{"compound": "tetragonal Gd₄Te₇", "space_group": "#111", "method": "r2SCAN", "remark": "the magnetic order is undecided", "net magnetic moment μ [μB per atom]": 0.00}
{"compound": "monoclinic W₁₇O₄₇", "space_group": "#10", "method": "r²SCAN+U", "remark": "the magnetic order is undecided", "net magnetic moment μ [μB per atom]": 0.03}
{"compound": "tetragonal ZrNb₄C₄", "space_group": "#87", "method": "r2SCAN", "net magnetic moment μ [μB per atom]": 0.00}
{"compound": "orthorhombic KBaPSe₄", "space_group": "#62", "method": "r²SCAN+rVV10", "net magnetic moment μ [μB per atom]": 0.00}
{"compound": "monoclinic MgNiSi₂", "space_group": "#11", "method": "r2SCAN", "net magnetic moment μ [μB per atom]": 0.00}
{"compound": "Mg2MnTiO5", "space_group": "Ima2", "method": "r²SCAN+U", "net magnetic moment μ [μB per atom]": 0.00}
{"compound": "CdTl2GePo4", "space_group": "I-42m", "method": "r²SCAN+rVV10", "net magnetic moment μ [μB per atom]": 0.00}
{"compound": "monoclinic Sc₃SiSe₂", "space_group": "#12", "method": "r2SCAN", "net magnetic moment μ [μB per atom]": 0.00}
{"compound": "cubic MgIr₇", "space_group": "#225", "method": "r2SCAN", "net magnetic moment μ [μB per atom]": 0.00}
{"compound": "rhombohedral Sb₂Se₃", "space_group": "#166", "method": "r²SCAN+rVV10", "net magnetic moment μ [μB per atom]": 0.00}
{"compound": "rhombohedral PbSnTeSe", "space_group": "#160", "method": "vdW-DF3-opt2", "net magnetic moment μ [μB per atom]": 0.00}
{"compound": "orthorhombic Mg₂CdSe₂S", "space_group": "#36", "method": "HSE06", "net magnetic moment μ [μB per atom]": 0.00}
{"compound": "tetragonal SrCdCl₄", "space_group": "#88", "method": "r2SCAN", "net magnetic moment μ [μB per atom]": 0.00}
{"compound": "Ba3Sc4O9", "space_group": "R-3c", "method": "r2SCAN", "net magnetic moment μ [μB per atom]": 0.00}
{"compound": "Sr3Rh(CN)3", "space_group": "P63/m", "method": "r2SCAN", "net magnetic moment μ [μB per atom]": 0.00}
{"compound": "tetragonal CuCd₂GaTe₄", "space_group": "#121", "method": "HSEsol", "net magnetic moment μ [μB per atom]": 0.00}